First-principles data

Calculations on the gas-phase dissociation Si(NH2)(NMe2)2⁺ → Si(NMe2)2 + NH2⁺ with ωB97M-V//ωB97X-D3(BJ) (remark: not checked against measurements) yield an energy change on dissociation at 0 K of 8.61 eV. With ωB97M-V//ωB97X-D3(BJ), we obtain for the gas-phase dissociation GaMe(NH3)⁺ → GaMe + NH3⁺ (remark: not checked against measurements) an energy change on dissociation at 0 K of 3.74 eV. Calculations on the CoOF⁺ + F dissociation pathway of isolated CoOF₂⁺ with ωB97M-V//ωB97X-D3(BJ) (remark: not checked against measurements; unsure, as CCSD(T) disagrees; spin-contaminated; lacks the spin-orbit correction; a ground state's spin is unsure) yield an energy change on dissociation at 0 K of 2.28 eV. With ωB97M-V//ωB97X-D3(BJ), we obtain for GeH₂I₂⁻(g) → GeHI₂(g) + H⁻(g) (remark: not checked against measurements) an energy change on dissociation at 0 K of 4.04 eV. With ωB97M-V//ωB97X-D3(BJ), we obtain for the gas-phase dissociation SiH(NMe2)⁺ → SiH + NMe2⁺ (remark: not checked against measurements; a ground state's spin is unsure; the ion is taken intact, though it has a lower isomer) an energy change on dissociation at 0 K of 4.82 eV. With ωB97M-V//ωB97X-D3(BJ), we obtain for the gas-phase dissociation P(OH)3⁻ (in loosely held pieces) → P(OH)2 + OH⁻ (remark: not checked against measurements) an energy change on dissociation at 0 K of 2.85 eV. With ωB97M-V//ωB97X-D3(BJ), we obtain for the gas-phase dissociation ZrCl4(thf)⁺ → ZrCl4⁺ + THF (thf: tetrahydrofuran) (remark: not checked against measurements) an energy change on dissociation at 0 K of 2.62 eV. Calculations on the reaction PbH⁻(g) → Pb(g) + H⁻(g) with ωB97M-V//ωB97X-D3(BJ) (remark: not checked against measurements; an atom's spin-orbit lowering may be too small) yield an energy change on dissociation at 0 K of 2.00 eV. With ωB97M-V//ωB97X-D3(BJ), we obtain for the gas-phase dissociation GaMeEt⁺ → GaMe⁺ + C2H5 (remark: not checked against measurements) an energy change on dissociation at 0 K of 3.15 eV. Calculations on Cl atom loss from gas-phase FeCl(CO)₄⁻ to give Fe(CO)₄⁻ with ωB97M-V//ωB97X-D3(BJ) (remark: not checked against measurements; the double hybrid and the other functionals disagree) yield an energy change on dissociation at 0 K of 3.59 eV. Calculations on the gas-phase dissociation InCl2(dmae)⁻ → InCl2 + dmae⁻ (dmae: 2-dimethylaminoethoxo) with ωB97M-V//ωB97X-D3(BJ) (remark: not checked against measurements) yield an energy change on dissociation at 0 K of 3.51 eV. With ωB97M-V//ωB97X-D3(BJ), we obtain for the gas-phase dissociation SnEt2Cl2⁺ → SnEtCl2⁺ + C2H5 (remark: not checked against measurements) an energy change on dissociation at 0 K of 1.26 eV.